Computed values

TaGa$_2$Al, thin film exposing the (100) face, roughly 8 Å in thickness, outermost Al sites occupied by Tl / DFT-PBE / workfunction 4.1 eV
AgInSn (P3m1), (11$\bar{2}$0) facet, t$_{film}$ = 5.2 Å / r²SCAN+D3(BJ) (remark: doubtful) / workfunction 4.3 eV
PtCu$_3$ (C2/m), (010) facet, t$_{film}$ = 5.4 Å / r²SCAN+rVV10 / workfunction 4.6 eV
niobium disulphide (P4$_2$/mnm), (101) facet, t$_{film}$ = 8.7 Å / AM05 / workfunction 5.3 eV
Ru3NiPt2Al6 (Cmmm), (010) surface, 6.4 Å film / DFT-PBEsol / workfunction 4.9 eV
ordered InP$_{0.5}$Sb$_{0.5}$, thin film exposing the (11$\bar{2}$0) face, ca. 8 Å thick, in the ordered crystal's own setting / DFT-PBE / workfunction 4.1 eV
NiRu (R$\bar{3}$m), (11$\bar{2}$0) facet, t$_{film}$ = 5.2 Å / DFT-PBE / workfunction 4.6 eV
CeIr$_2$P$_2$ (P4/nmm), (100) facet, t$_{film}$ = 4.1 Å / DFT-PBE / workfunction 4.3 eV